Computed values

[optB88-vdW//rev-vdW-DF2] the reaction Si2H6* + Cl* → SiH3SiH2* + HCl* on Ru(0001) precovered with 5.9 Cl per nm², 1.02 nm² cell (remark: not checked against measurements; an adsorbate has partly split; it may split as it lands): reaction energy (each species adsorbed separately) = 0.50 eV
[DFT-r2SCAN] non-crystalline Ga-Zn oxide of metal composition Ga:Zn = 1:1, O atom (bonded to 2 Ga and 1 Zn; 3.17 Å from the defect) at an O vacancy holding two H (charge 0; as two H on metals; the missing O was bonded to 2 Ga and 1 Zn; nearest metals Ga at 1.8 Å, Zn at 2.0 Å, Zn at 3.0 Å, Zn at 3.1 Å and Ga at 3.2 Å) (remark: such values missed their lab check; a learned potential made the glass; includes a lasting rearrangement of the glass): quadrupole coupling C_Q of ¹⁷O = 4.62 MHz, field-gradient asymmetry η = 0.58
[RPBE//rev-vdW-DF2] CH3CH2OH* → CH3CH2O* + H* on Ir(111) with 1.9 hfac ligands per nm² preadsorbed, 1.61 nm² cell, hfac: hexafluoroacetylacetonate (remark: the clean surface's cell may differ in width): energy of the transition state less that on the clean surface, both relative to the gas = 0.31 eV
[DFT-HSE06] hexagonal InN, carbon on the indium site, charge state +1, C relaxed off-center (remark: from a small supercell, whose images affect the defect strongly; rough, as an atom is too loosely held to be harmonic): on-site force constant of C (softest direction) = 21.0 eV/Å², on-site force constant of C (intermediate direction) = 33.6 eV/Å², on-site force constant of C (stiffest direction) = 37.8 eV/Å²
[DFT-HSE06] Si3N4 on (001)-oriented Si, Si atom (bonded to 4 N at 1.72 to 1.78 Å; 2.7 Å from the defect's centre; 3.8 Å into the amorphous Si3N4 from the interface) at an N vacancy (charge +1; 1.6 Å into the amorphous Si3N4 from the interface) in a stack (remark: one small model of the interface): intrinsic-atomic-orbital (IAO) charge of Si (ground state) = 1.48 e
[DFT-r2SCAN] 4H-SiC, chlorine on the carbon site neighboring scandium on the silicon site, 4H polytype, charge 0, on the C site with 4 Si at 1.89 Å and the Si site with 4 C at 1.88 to 1.89 Å, atom: Cl with 3 Si at 2.23 to 2.65 Å and 1 Sc at 2.47 Å, part of the defect: Bader charge of Cl (ground state) = -0.87 e
[DD-RSH-CAM] monoclinic Al7BN8 (Cm, no. 8), chromium on the aluminum site, ordered alloy, Wyckoff position 4b, coordinated by 4 N at an average distance of 1.90 Å (remark: this method missed its lab check on levels): emission width at 300 K (electron capture at charge +1) = 0.85 eV
[r²SCAN molecular dynamics] clean Cu(111) surface after addition of 4.6 O/nm², recoil ejection of O from the surface, outermost surface O, 3-fold coordinated to Cu, kicked straight out along the normal, lateral cell area 0.66 nm², 0 K (remark: this method missed its lab check on differences between elements' cohesive energies): threshold recoil energy = 5.00 eV, ratio of the threshold recoil energy to the frozen-atom removal energy = 1.05
[transition-state theory on rev-vdW-DF2//r²SCAN+rVV10] clean GaSb(110), reaction Al(CH3)3(g) → Al(CH3)2* + CH3* (dissociative adsorption; Al(CH3)2 goes to the Sb atom and CH3 to the Ga atom) at two bonded surface atoms (bare Ga and bare Sb), 1.58 nm² cell (remark: r2SCAN+rVV10 missed its lab check on barriers): log10 of the rate of crossing the barrier in s⁻¹ (from the gas at 1 Torr, per free site, 400 °C) = 2.2, log10 of the rate of crossing the barrier in s⁻¹ (from the gas at 1 Torr, per free site, 550 °C) = 1.8, log10 of the rate of crossing the barrier in s⁻¹ (from the gas at 1 Torr, per free site, 700 °C) = 1.5, log10 of the rate constant of crossing the barrier in s⁻¹ (from the adsorbed state, 400 °C) = 11.5, log10 of the rate constant of crossing the barrier in s⁻¹ (from the adsorbed state, 550 °C) = 11.7, log10 of the rate constant of crossing the barrier in s⁻¹ (from the adsorbed state, 700 °C) = 11.8
[harmonic transition-state theory on optB88-vdW//rev-vdW-DF2] reaction Al(CH3CH(CH2)CH3)2(acac)* → Al(CH3CH(CH2)CH3)(acac)* + CH3CH(CH2)CH3* on Al/Cu-terminated η2-CuAl(001) (axes b < c < a), acac: acetylacetonate (remark: the same calculation in rev-vdW-DF2 missed its lab check on barriers): log10 of the forward rate constant in s⁻¹ (200 °C) = 7.8, log10 of the forward rate constant in s⁻¹ (300 °C) = 8.7, log10 of the forward rate constant in s⁻¹ (400 °C) = 9.3, log10 of the backward rate constant in s⁻¹ (300 °C, per site at unit coverages) = 2.7, log10 of the reaction probability per collision from the gas (300 °C) = 0.0
[HSE06+rVV10 on r²SCAN+rVV10 geometries] single Mo atom on suspended single-layer 1T-SnS2 with one V_S in the top face (remark: the same calculation in r2SCAN+rVV10 missed its lab check; may not be converged): energy relative to the free atom (at the transition state for passing through) = -3.63 eV, energy relative to an adatom on the pristine sheet (at the transition state for passing through) = -0.10 eV
[PBEsol ΔSCF on r²SCAN+rVV10 geometries] fluorinated m-HfO2(-111) slab with 18.3 F atoms per nm² of surface, Zr atom (bonded to 4 N, and to 2 F of the surface) of intact adsorbed Zr(NMe2)4, coverage = 0.76/nm2 (remark: its lab check passed, but had no case like this; the surface is metastable, as it has a lower form; its calibration, in a metal, may not carry over; a bond of the surface opens; less sure for a transition metal in a compound): core-level Zr 3d5/2 binding energy (from the vacuum level of the adsorbate-free surface, calibrated to one measured line) = 187.40 eV
[DFT-HSE06] amorphous In2O3 containing an H_i defect, mean over 17 sites with 3 In around the hydroxyl's O (remark: a learned potential made the glass; not checked against measurements): lowest single-hop barrier (charge +1, the proton moves to another O) = 0.61 eV
[DFT-r2SCAN] Cl-doped amorphous In-Ga-O (one Cl_O, In:Ga = 1:1), O site originally coordinated by Ga (1.83 Å) and two In (2.09 and 2.10 Å) (remark: a learned potential made the glass; not checked against measurements; one site in one model; one of its charges may have a lower form; the ion has left its site, so it's more like an interstitial near a neutral vacancy; includes a lasting rearrangement of the glass): transition level below conduction band (+1/-1) = -0.95 eV
[r²SCAN with HSE06 band edges] wurtzite BeO, scandium on the beryllium site (remark: this method missed its lab check on levels): zero phonon line (hole capture at charge 0) = 6.99 eV, relaxation energy (hole capture at charge 0) = 1.15 eV, mean phonon energy (hole capture at charge 0) = 103 meV, lower bound on the Huang Rhys factor (hole capture at charge 0) = 11.1, classical barrier to nonradiative capture (hole capture at charge 0) = 7.45 eV, emission width at 300 K (hole capture at charge 0) = 0.82 eV
[DFT-HSE06] α-quartz SiO2 (P3221, no. 154), magnesium on the silicon site neighboring a sodium interstitial, charge 0, spin 1/2, about C1 symmetry, nucleus: Mg with 4 O at 1.82 to 1.97 Å, part of the defect, 1.97 Å from the atom with the most spin: net spin on the atom (in its Voronoi cell) = -0.008 electrons, net s spin on the atom (in its PAW sphere) = -0.002 electrons, net p spin on the atom (in its PAW sphere) = -0.002 electrons, net d spin on the atom (in its PAW sphere) = -0.001 electrons
[r²SCAN on HSE06 geometries] w-AlN, calcium on the aluminum site neighboring yttrium on the aluminum site, charge +1, spin 1, about Cs symmetry, nucleus: Ca with 5 N at 2.19 to 2.69 Å, part of the defect, 2.21 Å from the atom with the most spin (remark: the sign means little, as η is near 1): quadrupole coupling eQVzz/h of ⁴³Ca = -3.34 MHz
[r²SCAN+rVV10] Si(100)(2×1)-H, one H atop each dimer atom, etch step Cl(g) → Cl (on its neighbour Si), with the surface's Si-Si parted (the first reaction of Cl• near the Si-Si back bond of (*Si)2(*SiH)SiCl), lateral cell area of 1.18 nm² (remark: this method missed its lab check on barriers; a barrierless path may exist; another bond may react more easily; its electronic state is in doubt; semilocal DFT tends to lower or remove radicals' barriers; the etchant has already bound at the start; the path was followed in a higher electronic state; the saddle may be that of another motion; without the halogen atom's spin-orbit coupling): transition-state energy (relative to the separated reactants) = -1.48 eV
[RPBE on r²SCAN geometries] cubic RuSi (Pm-3m, no. 221), vacancy-mediated gold diffusion, Ru-site substitutional–vacancy pair, vacancy also on the Ru site (remark: the same calculation in r2SCAN missed its lab check; may not be converged with the cell's size; an upper bound): activation energy of diffusion at a fixed vacancy concentration = 3.07 eV
[HSE06 on r²SCAN geometries] non-crystalline In-Zn oxide of metal composition In:Zn = 1:2, O atom (bonded to 1 In and 3 Zn; 3.94 Å from the defect) at interstitial H (charge -1; as H on metal; nearest metals Zn at 1.7 Å, Zn at 2.0 Å, In at 2.0 Å, In at 2.8 Å and Zn at 3.3 Å) (remark: such values missed their lab check; a learned potential made the glass; it may ionize in a larger cell; usually not the lowest form at this charge): quadrupole coupling C_Q of ¹⁷O = 1.97 MHz
[DFT-r2SCAN] hexagonal ZnO (P63mc, no. 186), WZ, [0001] compression, other σij = 0: transverse strain (along [2-1-10], at 10% compressive strain) = 3.7 %, transverse strain (along [2-1-10], at 12% compressive strain) = 4.5 %
[rev-vdW-DF2 on r²SCAN+rVV10 geometries] Al2SiO5 glass, reaction Si-O + H2 → Si-H + H-O of one molecule with one Si-O bond, for one 1.57 Å Si–O bond chosen for a low-energy transition state, attacked Si bonded to 4 O, leaving O bonded to 1 Si and 1 Al with a bond angle of 121° (remark: the same calculation in r2SCAN+rVV10 missed its lab check on reaction energies; a learned potential made the glass; the search is unsure in glasses with a metal; the attacked bond doesn't fully break): reaction energy (from the free gas and the empty glass, negative if favourable) = 0.85 eV
[LDA on PBEsol geometries] amorphous Mo60Si15O25, melt-quenched (remark: a learned potential made the glass): density of states at the Fermi level = 0.54 states/(eV atom)
[r²SCAN on r²SCAN+rVV10 geometries] a free-standing (011) film of 8 cation layers cut from polar orthorhombic (Pca21) Hf0.5Zr0.5O2, polar axis c, Hf and Zr in alternate planes, at -3% biaxial strain, with 1 × (OH⁻ added on the positive face and H⁺ added on the negative face) per 35 Å² cell (remark: not checked against measurements; it may have no barrier to the lower form; only metastable): surface energy (mean of both faces, relative to the equally strained crystal and free H2O at 0 K) = 1.11 J/m2, energy relative to the bulk monoclinic (P21/c) phase without strain and free H2O at 0 K = 448.0 meV per cation
[optB88-vdW//rev-vdW-DF2] Si3H8 on the Si-terminated (111) facet of TiSi2 (C54 structure) after preadsorption of 1.7 C6H6 per nm², simulation cell of 1.82 nm² in the surface plane (remark: the same calculation in rev-vdW-DF2 missed its lab check on clean surfaces; a pose with a barely broken bond is lower; an adsorbed state may be short-lived; it may split as it lands; the clean surface's cell may differ in width; it binds differently on the clean surface): change in adsorption energy from the clean surface (positive if weaker) = -0.05 eV
[r²SCAN+rVV10] otherwise H-terminated diamond (110) surface, reaction NH3(g) → NH2* + H* (dissociative adsorption) at two bonded surface atoms (bare C and bare C), 1.07 nm² slab cell: N-C distance at the transition state (a bond that the reaction forms) = 1.83 Å, H-C distance at the transition state (a bond that the reaction forms) = 2.08 Å, N-H distance at the transition state (a bond that the reaction breaks) = 1.04 Å, lower bound on the transition state's imaginary frequency = 360 cm-1
[DFT-HSE06] beta-Ga2O3, carbon on the oxygen site neighboring sulfur on the oxygen site, most favourable atomic arrangement for each defect charge (remark: not checked against measurements): lowest principal value of the elastic dipole (positive if it expands the crystal) (charge 0) = 8.1 eV, middle principal value of the elastic dipole (positive if it expands the crystal) (charge 0) = 19.5 eV, highest principal value of the elastic dipole (positive if it expands the crystal) (charge 0) = 24.1 eV
[DFT-HSE06] F interstitial in amorphous Ga-Zn-O (Ga:Zn = 5:1), EF − E_CBM = 0, Δμ = 0 with respect to ½F2 (remark: a learned potential made the glass; not checked against measurements): standard deviation over sites of the formation energy (charge -1) = 0.17 eV
[optB88-vdW//rev-vdW-DF2] bond cleavage in (CH3)2NNH2* to yield CH3N(CH2)NH2* and H* on Mo(110) with an acetylacetonate adlayer of 2.3 ligands nm⁻², 1.75 nm² cell, acac: acetylacetonate (remark: the same calculation in rev-vdW-DF2 missed its lab check on clean surfaces' barriers; the layer has a lower arrangement that the search missed): activation barrier from the adsorbed reactant = 0.57 eV
[ωB97M-V with measured sublimation enthalpies and rev-vdW-DF2's formation energy of the solid] the reaction 7/2 Ti(N(CH3)2)2Cl2(g) + 1/2 Si2Cl6(g) → TiSi(s) + 5/2 TiCl4(g) + 7 CH3NCH2(g) + 7/2 H2(g) (remark: this method missed its lab check): reaction enthalpy at 298 K = 9.01 eV
[DFT-r2SCAN] non-crystalline Ga-Zn oxide of metal composition Ga:Zn = 2:1, O atom (bonded to 1 Ga and 2 Zn; 3.10 Å from the defect) at interstitial H (charge -1; as H on metal; nearest metals Ga at 1.6 Å, Zn at 2.1 Å, Zn at 2.8 Å, Ga at 2.9 Å and Zn at 3.5 Å) (remark: not checked against measurements; a learned potential made the glass; usually not the lowest form at this charge; includes a lasting rearrangement of the glass; without the cell's charged background, about 0.2 eV higher per unit of positive charge; with the core hole its sign may differ): initial-state O 1s binding-energy shift (relative to its element's mean in the defect-free film) = -0.49 eV, initial-state O 1s binding-energy shift (relative to the same atom without the defect) = -0.07 eV
[DFT-PBEsol] interstitial diffusion of Al along the (11-22) twin boundary of WC-type TaN (remark: not checked against measurements; some host atoms leave their sites in the lowest form): migration barrier (along [1-100]) = 2.52 eV, migration barrier (along [11-2-3]) = 0.67 eV, migration barrier in the easiest direction minus the bulk's = -2.00 eV, migration barrier in the easiest direction minus the bulk's, plus the segregation energy = -11.30 eV